According to DFT-HSE06, interstitial-type H defect near the interface of an orthorhombic Hf0.5Zr0.5O2(100) layer on non-crystalline Al2O3 (0.2 Å into the orthorhombic Hf0.5Zr0.5O2 from interface 2, bonded to 1 O at charge +1, bonded to 1 Al at charge -1) (remark: one site in one model) has a total spin magnetization in charge state +1 of 0.00 μB, a d_min of the H atom (bond to O, q = +1) of 0.992 angstrom and an intrinsic atomic orbital (IAO) partial charge of H in charge state +1 of 0.36 e.
According to rev-vdW-DF2 with HSE06 band edges, Re on Ga's site in GaAl7N8 in Cm (an ordered alloy, with the pure elements as reservoirs) (remark: not checked against measurements) has a defect formation energy with E_F halfway between the VBM and CBM of 4.72 eV and a favoured charge state with the Fermi energy at the middle of the band gap of 1 e.
According to r2SCAN+rVV10, wurtzite AlN co-doped with Be (8.33% of cation sites) and Sn (8.33% of cation sites) (stress-free, one quasi-random Al40Be4Sn4N48 cell, uniform polarization reversal through the layered hexagonal structure) (remark: not checked against measurements) has an energy barrier to polarisation reversal, ΔE_b of 254.1 meV per formula unit, an E_reversed − E_initial (dopants fixed in place) of 1.1 meV per formula unit and a spontaneous polarisation along c, taken as half the switched charge of 133.4 μC cm⁻².
According to ωB97X-D3(BJ), the vapor-phase conversion of InF3 and SiH2I2 into InF2I and SiH2FI by exchange of ligands has a length of the reacting In–F bond in the first reactant of 1.92 angstrom, a MBO of the reacting In–F bond in reactant 1 of 0.91, a Hirshfeld charge of In in the first reactant of 0.99 e, a second reactant's reacting Si–I bond length of 2.41 angstrom, a Mayer bond order of the reacting Si-I bond in the second reactant of 1.18 and a Si Hirshfeld charge (reactant 2) of 0.24 e.
At the HSE06 ΔSCF on r2SCAN geometries level, the F-Bi pair (F(i)–Bi(Ge)) in Ge (at the measured lattice, charge 0, atom: Ge with 1 F at 1.94 Å, 3 Ge at 2.45 Å and 1 Bi at 2.80 Å, 1.9 Å from the defect) (remark: such values missed their lab check; one k-point can split like atoms by about 0.3 eV) shows a ΔBE(Ge 2p) vs. defect-free bulk of 0.24 eV.
According to rev-vdW-DF2, an ordered monolayer of the carboxylic acid C13H26O2 (R-COOH → RCOO* + H*, R = dodecyl, H* on a surface anion) on uncovered (110) surface of SnO2 with the rutile structure (4.66 molecules per nm², 2 per cell) (remark: sensitive to the slab's thickness; not every molecule is bonded to the surface; protons moved, so the layer isn't quite the equation's product) has a number of tail bonds in the gauche conformation of 0 per cell, a mean number of surface anchoring bonds of 1 per molecule and an average adsorbate–substrate bond length d(O–Sn) of 2.17 angstrom.
According to rev-vdW-DF2//r2SCAN+rVV10, the reaction O-Zr(NMe2)3* + NH2 → O-Zr(NMe2)2(NMeCH2)* + NH3 (hydrogen abstraction by a radical; following O-H* + Zr(NMe2)4 → O-Zr(NMe2)3* + HNMe2; the grafted Zr is bonded to one O and one OH of the surface) on low-cristobalite SiO2(101) with 4.9 single silanol groups per square nanometre (1.63 nm² cell) (remark: not checked against measurements; the starting surface has a lower form) has an adsorption energy before reaction (negative if bound) of -0.22 eV, an energy of the separated products relative to the separated reactants of -1.14 eV, a ΔE_rxn from the separated reactants to the adsorbed products, prior to desorption of -1.26 eV and an E_des of the gaseous product of 0.13 eV.
At the LAK ΔSCF on r2SCAN geometries level, a Ga atom (with a share of the trapped electrons; neighbours O at 1.90, 1.96 and 1.96 Å; nearest metal Ga at 2.48 Å; 2.41 Å from the defect) at interstitial H (charge -1; as a hydroxyl; nearest metals Ga at 2.4 Å, Ga at 2.5 Å, In at 2.6 Å, Ga at 3.0 Å and Ga at 3.1 Å) in amorphous In-Ga-O with In:Ga = 1:5 (remark: not checked against measurements; a learned potential made the glass; metals trap two of the electrons, and in HSE06 such forms are almost never as stable as charge +1; without the cell's charged background, about 0.2 eV higher per unit of positive charge) shows a ΔE_B(Ga 2p) with respect to the pristine-film Ga average of -0.30 eV.
According to B3LYP-D4/C-PCM with no outer waters, aqueous [Ga(C2O4)3]³⁻ (octahedral, singlet, ligand bound by 6 carboxyl O; ligand, in any protonation state: oxalate) has a largest harmonic wavenumber of 1716 cm⁻¹.
At the r2SCAN+rVV10 level, the reaction Zr-O + HBr → Zr-Br + H-O of one molecule with one Zr-O bond in amorphous Zr2Al2O7 (at one 2.19 Å bond picked as typical, with the attacked Zr bonded to 7 O, and the leaving O to 1 Al and 3 Zr at angles of 101°, 105° and 114° to the bond) (remark: a learned potential made the glass; other bonds change too) shows a ΔZPE of the pre-reaction complex (vs. free molecule + bare glass) of 0.11 eV.
According to r2SCAN on r2SCAN+rVV10 geometries, a C atom (in C2H5; bonded to 2 H and C, and to Rh of the surface; one of 2 alike) of the adsorbed product of the step ZnEt* → Zn* + Et* (earlier: ZnEt2 dissociates at its bond to Et) on clean Rh(111) surface (coverage 1.01 per nm²) (remark: the product may have lower forms) has a ground-state q_Bader(C) of -0.12 e, a C Bader charge (core-hole state, incl. hole charge) of -1.06 e and an increase in the adsorbate's Bader electron population with the core hole (an overestimate of the charge transfer) of 0.81.
According to r2SCAN on HSE06 geometries, the vacancy-Ge pair (Vac(N)–Ge(Al)) in AlN (charge +1, spin 1/2, about Cs symmetry, nucleus: Al with 3 N at 1.86 to 1.87 Å, 3.14 Å from the atom with the most spin) (remark: the isotropic part lacks core polarization) has a ²⁷Al isotropic hyperfine coupling constant of 77.4 MHz and a b(²⁷Al) = (A_∥ − A_iso)/2 of 8.86 MHz.
According to HSE06 on r2SCAN geometries, a Zn atom (bonded to 4 O; 2.29 Å from the defect) at interstitial H (charge -1; as a hydroxyl; nearest metals Zn at 2.3 Å, Zn at 2.5 Å, Zn at 2.7 Å, In at 2.7 Å and In at 2.7 Å) in amorphous In-Zn-O with In:Zn = 1:3 (remark: such values missed their lab check; a learned potential made the glass; it may ionize in a larger cell; metals trap two of the electrons, and in HSE06 such forms are almost never as stable as charge +1) has a C_Q (e²qQ/h) of ⁶⁷Zn of -18.1 MHz.
At the DFT-r2SCAN level, PtSi in Pnma, orthorhombic (MnP-type structure, axes b < a < c, in tension along [010], other stresses relaxed) (remark: in r2SCAN the structure is unstable, or nearly so, even before it's strained) shows a shortest Pt–Si bond length at peak stress among bonds present in the unstrained crystal of 2.4 angstrom, a maximum Pt–Si bond length at peak stress (bonds as defined in the unstrained crystal) of 2.90 angstrom, a min. Si-Si distance at max. stress (neighbors defined at zero strain) of 2.97 angstrom, a max. Si-Si interatomic distance at max. stress (zero-strain neighbor list) of 2.97 angstrom, a min. Pt-Pt distance at max. stress (neighbors defined at zero strain) of 2.82 angstrom and a max. Pt-Pt interatomic distance at max. stress (zero-strain neighbor list) of 2.98 angstrom.
At the harmonic transition-state theory on r2SCAN+rVV10//rev-vdW-DF2 level, the reaction SiH3N(CH3)2* → SiH2N(CH3)2* + H* on Si-terminated tetragonal WSi2(112) precovered with 12.9 O per nm² (1.24 nm² cell) (remark: the same calculation in rev-vdW-DF2 missed its lab check on clean surfaces' barriers; the surface itself rearranges; may include a further rebuilding of the surface; any barrier to entering the layer is left out; may be too fast, as any rise to the separated fragments isn't counted) shows a log10 of the reactive sticking probability at 300 °C, assuming no blocking by the layer of -4.3.
According to transition-state theory on HSE06-D3(BJ)//r2SCAN+rVV10, the reaction GaCl3(g) → GaCl2* + Cl* (dissociative adsorption; GaCl2 goes to the P atom and Cl to the Ga atom) at two bonded surface atoms (bare Ga and bare P) on clean GaP(110) (1.25 nm² cell) (remark: r2SCAN+rVV10 missed its lab check on barriers) has a log10 k for the surface reaction of the adsorbed reactant (k in s⁻¹, 400 °C) of 7.2, a log10 k for the surface reaction of the adsorbed reactant (k in s⁻¹, 550 °C) of 8.3 and a log10 k for the surface reaction of the adsorbed reactant (k in s⁻¹, 700 °C) of 9.0.
According to PBEsol on r2SCAN geometries, amorphous Ta40W35Si25 with one added Zr atom (relaxed from the largest voids, mean over sites) (remark: the same calculation in r2SCAN missed its lab check; a learned potential made the glass; some hops don't start from their lowest state; other atoms move most in some hops; the glass settled further at some sites; single hops understate the barrier to diffusion) has a minimum migration energy for one hop of 1.92 eV and an E_sol at the saddle point of the easiest hop, referenced to bulk Zr of 3.12 eV.
At the ωB97M-V/SMD//B3LYP-D4 level, the aqueous cleavage of the Ti-O bond of Ti(OH)3-OTi(OH)3 (a cluster model of TiO2) by HF2⁻ (no further explicit waters, etchant at 1 mol/L, a path on which the metal first binds the new group) (remark: this method missed its lab check; the change with temperature is unreliable; the metal has fewer neighbors than in many solids, so may react far more easily than its film; the metal may hold too few waters; with so few waters the barrier may be far off; ωB97M-V's barriers on metals are below measured ones; forms with a further bridge, which can be much lower, were left out) shows a Δ‡G at 80 °C (greatest increase from the reactants or any preceding local minimum) of 45.8 kJ/mol and a log10 of the pseudo-first-order Eyring rate constant per bond in s⁻¹ at 80 °C and 1 mol/L etchant of 6.1.
According to harmonic transition-state theory on r2SCAN+rVV10//rev-vdW-DF2, the reaction TaI2* → TaI* + I* on Al-terminated Al3Ta(110) precovered with 9.3 C per nm² (1.4 nm² cell) (remark: the same calculation in rev-vdW-DF2 missed its lab check on clean surfaces' barriers; the surface itself rearranges; the layer rearranges into a lower form than its reference; a pose with a barely broken bond is lower; an adsorbed state may be short-lived; the layer has a lower arrangement that the search missed; counts from the reactant's rearranged layer; the top may be too high, as its layer is in a higher form than the reactant's; the search may have missed a lower arrangement of the layer; may include a further rebuilding of the surface) has a log10(k_1/s⁻¹), forward step, T = 200 °C of 5.4, a log10(k_1/s⁻¹), forward step, T = 300 °C of 6.6 and a log10(k_1/s⁻¹), forward step, T = 400 °C of 7.4.
At the PBEsol on r2SCAN geometries level, the recoil ejection of SiBr from the surface of (100)-oriented Si slab with a 2×1 reconstruction and every dimer atom singly terminated by Br (kick along the outward normal to the group SiBr as a whole, which has 3 Si-Si bonds to the surface and whose Si lies 2.10 Å below the highest atom, 1.18 nm² cell at 0 K) (remark: the same calculation in r2SCAN missed its lab check on differences between elements' cohesive energies) shows an unrelaxed binding energy of SiBr (cost of removal as a neutral unit, all atoms fixed) of 6.11 eV.
At the LAK on r2SCAN geometries level, an O atom (of a hydroxyl; neighbours Zn at 2.00 Å (which has 5 O), In at 2.24 Å (6 O), In at 2.32 Å (6 O); H at 0.990 Å; 0.99 Å from the defect) at interstitial H (charge +1; as a hydroxyl; nearest metals Zn at 2.5 Å, In at 2.8 Å, In at 2.9 Å, In at 3.0 Å and In at 3.0 Å) in amorphous In-Ga-Zn oxide (In:Ga:Zn = 10:1:1) (remark: such values missed their lab check; a learned potential made the glass; the structure isn't a minimum in HSE06; includes a lasting rearrangement of the glass) shows a ¹⁷O quadrupole coupling constant (C_Q) of -6.03 MHz and a quadrupole asymmetry parameter η of 0.07.
According to DFT-PBEsol, vacancy-compensated Na-doped Pca2₁ Hf0.5Zr0.5O2, Na on 6.25% of cation sites and vacancies on 4.69% of O sites (stress-free, one quasi-random Hf15Zr15Na2O61 cell, single domain, axis 1 the long one and 3 along the polarization as counted from fluorite) (remark: not checked against measurements) has an elastic constant C44 of 62 GPa, an elastic constant C55 of 62 GPa and an elastic constant C66 of 81 GPa.
According to DD-r2SCAN, an As-on-B antisite (As(B)) in cubic BAs in F-43m, cubic (net spin 0 μB at charge +2 and 1 μB at charge +1) (remark: such barriers missed their lab check, and real ones can be far lower) has a classical barrier for hole capture at charge state +1 (configuration-coordinate diagram) of 1.67 eV and a hole capture barrier from Marcus theory (initial charge state +1) of 1.63 eV.
According to rev-vdW-DF2, a 5-atom Fe cluster on bare wurtzite ZnO(10-10) (lowest form found, unreacted with the surface) (remark: the same calculation in r2SCAN+rVV10 missed its lab check) has an energy released per atom when isolated adatoms aggregate into the cluster (positive if exothermic) of 1.05 eV, a dissociation energy for loss of one atom as an isolated adatom of 1.59 eV, an energy per atom above the bulk-metal reference of 1.56 eV and an average energy per atom needed to remove all atoms of the cluster from the surface to vacuum as free atoms of 3.47 eV.